Calculated properties

LaCeO₃ [No. 156], +0.8% biaxial strain in the (0001) plane
functional: PBEsol+D3(BJ)
highest spin magnetic moment among all atomic sites: 0.784 Bohr magnetons

Mn3Au2Al [Fd-3m]
functional: PBE
highest spin magnetic moment among all atomic sites: 3.820 Bohr magnetons

Ni₃Bi₂PtO₈ [No. 2]
functional: PBE+U
highest spin magnetic moment among all atomic sites: 1.760 Bohr magnetons

Ta₃Ni₂Si [No. 227]
functional: PBE
highest spin magnetic moment among all atomic sites: 0.000 Bohr magnetons

VW₂NbS₈ [No. 156], +2.25% biaxial strain in the (0001) plane
functional: PBE
highest spin magnetic moment among all atomic sites: 0.680 Bohr magnetons

Na2Mn2TeO6 [C2/m]
functional: PBE+U
highest spin magnetic moment among all atomic sites: 4.600 Bohr magnetons

Os₂NiO₆ [No. 166]
functional: r²SCAN
highest spin magnetic moment among all atomic sites: 1.530 Bohr magnetons

CuFePt₂F₁₂ [No. 2], -2.25% uniaxial strain along [100], other dimensions held
functional: AM05
highest spin magnetic moment among all atomic sites: 3.898 Bohr magnetons